DFT results

Formula & Space group & System & Theory & Result \\
\hline
Al$_2$GaCuIr$_2$Ti$_3$ & Amm2, No. 38 & - & r²SCAN+SOC & density of states N(E) averaged over approximately E$_F$ ± 0.4 eV 0.484 states/eV per atom \\
V3Mo8 & C2/m & (100) surface, 9.4 Å film & GGA-PBEsol & specific surface energy 3.39 J m⁻² \\
MoBaF$_6$ & R$\bar{3}$, No. 148 & - & HSEsol & maximum local spin moment 1.722 Bohr magnetons \\
Ti$_4$As$_3$ & I$\bar{4}$3d, No. 220 & neutral arsenic vacancy (VAs), 28-atom cell, As-rich & GGA-PBEsol & formation energy 2.97 eV \\
Zr$_4$Hf$_3$CN$_6$ & P1, No. 1 & boron replacing nitrogen (BN) (site 1 of 6), 1 in 12 & HISS & density of states N(E) averaged over approximately E$_F$ ± 0.4 eV 0.226 states/eV per atom \\
Ni8Au & I4/mmm & - & MACE-MPA-0 (machine-learned potential) & formation enthalpy 0.06 eV per atom \\
Mn$_5$VNb$_4$ & P4/mmm, No. 123 & - & PET-OMat-S (machine-learned potential) & G$_{Hill}$ 87.94 GPa; aggregate Young's modulus Y (VRH) 231.1 GPa; C$_{11}$ 387.3 GPa; C$_{12}$ 115.2 GPa; C$_{13}$ 118.3 GPa; C$_{33}$ 385.2 GPa \\
NiNb2S6 & C2/m & sheet, 1 layer & rVV10 & energy of cleavage 0.43 J m⁻² \\
AlAuSeS & Cm, No. 8 & - & SG4 & average volume per atom 20.6 Å3/atom \\
Rh2PdZn3 & P4/mmm & neutral H interstitial, 24-atom cell & r²SCAN & max. displacement of host atoms 0.095 Å \\
TiNb$_5$C$_6$ & C2/m, No. 12 & (0 1 0)-oriented surface, 14.1 Å film & r²SCAN & mean nearest-neighbour (NN) spacing 2.171 Å; slab thickness d between the centres of the outermost atoms 12.54 Å; minimum nearest-neighbour distance 2.080 Å \\
WTaO$_4$ & Pmn2$_1$, No. 31 & (1 0 0)-oriented surface, 8.3 Å film & r²SCAN & electron work function 3.57 eV \\